Calculated properties

According to r2SCAN, tetragonal Sr₂Au₄Ge₃Bi [P4̄m2] has a Bi quadrupolar coupling magnitude of 271 MHz and a highest Bi NQR frequency of 45.2 MHz.
At the r2SCAN level, rhombohedral La₄Mg₃In [R3̄m] shows a real dielectric function ε_1(633 nm) of -4.2 and an imaginary part of the dielectric constant at a wavelength of 633 nm of 20.
According to r2SCAN+rVV10, monoclinic C₁₅H₁₄BrN₃O₄ [P2₁] has an electron density-of-states effective mass of 14 m_0, a N_C (300 K) of 1.3e+21 cm^-3, an energy distance from the lowest conduction band to the next of 0.00 eV, a m*_DOS,h of 20 m_0, a valence-band effective DOS at 300 K of 2.3e+21 cm^-3 and an energy separation between the two highest valence bands of 0.00 eV.
According to r2SCAN+U+rVV10, KCu2CrCl8 [P-1] has a formation enthalpy of -1.19 eV atom⁻¹.
At the r2SCAN with spin–orbit coupling level, monoclinic LiCrGeS₃ [P2₁/m] shows a MCA constant of 0.029 MJ/m³ and an E_MAE of 0.019 meV per magnetic atom.
According to r2SCAN+rVV10, CmIBr2 [C2/m] has a mean net Bader charge per curium atom of 1.89 e, an avg. Bader charge (I) of -0.59 e and an avg. Bader charge (Br) of -0.65 e.
At the r2SCAN+rVV10 level, triclinic UC₁₀O₂N₂H₁₀Cl₄ [P1̄] shows a number of electrons in occupied 3p states per Cl atom of 5.5 and a chlorine 3p band centre (filled states only, valence band top at zero) of -0.97 eV.
According to r2SCAN, tetragonal BaMg₆Sn₂ [P4/mmm] has a ρλ figure of merit along the worst transport axis of 24.4 ×10⁻¹⁶ Ω m².
At the r2SCAN level, monoclinic CsNaThO₃ [P2₁/m] shows a hole effective mass at 3° from the normal to the bc plane of 3.0 m_0, a b-axis hole mass m_h,b of 7.5 m_0 and a hole effective mass m_h* at 3° from [001] of 13 m_0.
At the r2SCAN level, Pd6Au5Sb [Immm] shows a second-order elastic constant C44 of 78.3 GPa, a second-order elastic constant C55 of 32.4 GPa and a second-order elastic constant C66 of 59.2 GPa.
According to r2SCAN, tetragonal RhAu₂Zn₄ [I4/mmm] has an interband part of Im ε(ω) at a photon energy of 3 eV of 6.7 and an interband part of Im ε(ω) at a photon energy of 5 eV of 5.4.
According to r2SCAN, monoclinic disodium selenite [P2₁/c] has a number of electrons in occupied 4p states per Se atom of 2.1, a selenium 4p band centre (filled states only, valence band top at zero) of -4.65 eV, a number of electrons in occupied 2p states per O atom of 5.0 and an oxygen 2p band centre (filled states only, valence band top at zero) of -2.35 eV.
At the HSE06 level, tetragonal Ce₂WN₄ [I4/mmm] shows a computed minimum vertical gap between the valence and conduction bands of 0.20 eV.
At the r2SCAN level, monoclinic NiInSn₃ [C2/m] shows a ρλ figure of merit along the worst transport axis of 23.7 ×10⁻¹⁶ Ω m².
At the r2SCAN level, orthorhombic BaCa₂ZnS₄ [Cmcm] shows a second-order elastic constant C11 of 110 GPa, a second-order elastic constant C12 of 39.3 GPa, a second-order elastic constant C13 of 25.5 GPa, a second-order elastic constant C22 of 96.4 GPa, a second-order elastic constant C23 of 32.9 GPa and a second-order elastic constant C33 of 92.9 GPa.
At the r2SCAN level, tetragonal La₂Ni₄ZnSb₃ [P4̄m2] shows a bare conduction-electron plasma energy E_p of 3.61 eV, a minimum Drude plasma frequency over polarization directions of 2.80 eV, a lowest volume plasmon energy E_p of 14.71 eV, a solar absorptance α_s (opaque) of 49 %, a luminous transmittance T_lum for a 10 nm thin film of 32 % and a hyperbolic bandwidth of 0.00 eV.